First-principles data

With DFT (PBE), we obtain for V2Mn2Co11Ge5 (R-3m) a volume of 11.8 Å³/atom.
With PET-OMAD-S (machine-learned potential), we obtain for ordered Ta<sub>0.75</sub>Nb<sub>0.25</sub>C (C2/m, monoclinic) an E<sub>f</sub> of -0.68 eV per atom.
With PET-OMat-S (machine-learned potential), we obtain for Al<sub>2</sub>InYN<sub>4</sub> (Cm, monoclinic) an E<sub>f</sub> of -0.81 eV per atom.
As measured, unstrained MnSb (NiAs type, P63/mmc) has a saturation moment per atom of 1.8 μB (slight Mn excess). Calculations on NiAs-type MnSb (in the unit cell of MnBi) with DFT (PBE) yield a magnetization M of 1.70 μ_B/atom.
Calculations on Ni<sub>7</sub>Ge<sub>2</sub>Si<sub>2</sub> (P3m1, trigonal) with DFT (r2SCAN) yield a volume of 11.7 Å³/atom.
Calculations on GaAlN2 (R-3m) (on the lattice of ScAlN2) with DFT (PBE) yield a calculated VBM–CBM gap of 1.63 eV.
Calculations on TaZrS4 (P-6m2) (on the lattice of TaMoS4) with rVV10 yield an electronic density of states near the Fermi level (within about 0.2 eV) of 0.405 states/eV per atom.
Calculations on W<sub>2</sub>NbCN<sub>2</sub> (Cm, monoclinic) ((001)-plane biaxial strain: -0.75%) with DFT (PBE) yield a calculated VBM–CBM gap of 0.00 eV.